r²SCAN+rVV10 run on mono-F diamond(100)-(2×1), one F per dimer atom, etch step (*C)2(*CF)CF + F(g) → (*C)(*CF)CF2 + *C• (F• breaking the C-C back bond), 1.01 nm² surface cell (remark: not checked against measurements) finished: binding energy of the reactant on the surface before reaction (negative if bound) = -0.09 eV, product energy with respect to the separated reactants = 1.49 eV
PBEsol on rescaled r²SCAN geometries run on Ti (space group P6₃/mmc), one sulfur atom captured by a single vacancy, exposed to H₂S and H₂ at 1 bar each, equilibrium vacancy population, compound formation suppressed (remark: not checked against measurements; beyond the dilute limit, so only a formal value) finished: log₁₀ ceq (dissolved S atoms per host atom, T = 100 °C) = 15.7, log₁₀ ceq (dissolved S atoms per host atom, T = 400 °C) = 7.9, log₁₀ ceq (dissolved S atoms per host atom, T = 800 °C) = 4.5
r²SCAN+rVV10 run on rhombohedral Bi2Te3 (space group R-3m), Pt on Bi's site finished: nearest-neighbour Pt–Te distance, charge state +1 = 2.72 angstrom, displacement of Pt from the lattice site in charge state +1 = 0.33 angstrom, nearest-neighbour Pt–Te distance, charge state 0 = 2.71 angstrom, displacement of Pt from the lattice site in charge state 0 = 0.27 angstrom, nearest-neighbour Pt–Te distance, charge state -1 = 2.68 angstrom, displacement of Pt from the lattice site in charge state -1 = 0.23 angstrom
a collision-limit estimate on CCSD(T)//PBE0-D3(BJ) run on the gas-phase reaction Ca(OMe)2 → Ca(OMe) + OMe (remark: not checked against measurements) finished: log10 of the upper limit to the high-pressure-limit rate constant (s⁻¹) at 200 °C = -27.5, log10 of the upper limit to the high-pressure-limit rate constant (s⁻¹) at 300 °C = -19.7, log10 of the upper limit to the high-pressure-limit rate constant (s⁻¹) at 400 °C = -14.2